DFT results

Q: What does r2SCAN meta-GGA give for the M-gadolinium tantalate(110) surface (9.6 Å film)?
A: The VBM depth below vacuum is 5.40 eV.

Q: What does HSE06 hybrid DFT give for P_{As}[0] in monoclinic Al5P4As [Cm, monoclinic] (50-atom cell)?
A: The calculated largest spacing between adjacent energy levels near the Fermi level is 2.202 eV and the calculated energy gap between occupied and unoccupied states is 2.202 eV.

Task: estimate the DFT (PBEsol) result for the (110) surface of MnFe2Pt2Ni [P4/mmm] (7.6 Å film) (remark: not the ground state).
Answer: average DOS within approximately ±0.2 eV of the Fermi level 0.939 states/eV per atom, spin polarization ratio near the Fermi energy -44.53 % and maximum site-projected spin moment 4.030 μ_B

Task: estimate the HSE06 hybrid DFT result for V12Mo2SiGe [Fm-3].
Answer: calculated band gap 0.00 eV

Task: estimate the r2SCAN meta-GGA result for monoclinic Zn2Cd3TeSe4 [Cm, monoclinic].
Answer: isotropic shear modulus μ (Hill approximation) 19.12 GPa, E_VRH 51.20 GPa, mixing energy relative to Cd3Zn2Se5 and Cd3Zn2Te5 in the Cm structure 12.07 meV atom⁻¹, ν_VRH 0.339, polycrystalline longitudinal sound velocity 3.762 km/s and transverse elastic wave velocity in the polycrystal 1.857 km/s

Task: estimate the HSE06+D3(BJ) result for Vac_{F}[0] (next to 1 V) in monoclinic Ge2VF8 [C2/m, monoclinic] (33-atom cell) (remark: doubtful: the k-mesh, or the interpolation on it, may be too coarse).
Answer: calculated energy gap between occupied and unoccupied states 0.096 eV

Task: estimate the HISS result for monoclinic GaAl7Co2Rh2Ir4 [Cm, monoclinic] (middle pair) (remark: doubtful).
Answer: average DOS within approximately ±0.4 eV of the Fermi level 0.251 states/eV per atom

Q: What does DFT (PBEsol) give for Sr_{i}[0] in trigonal Sn2SrSe3 [P-3m1, trigonal] (24-atom cell, from the pure elements)?
A: The defect formation enthalpy ΔHf is -0.58 eV.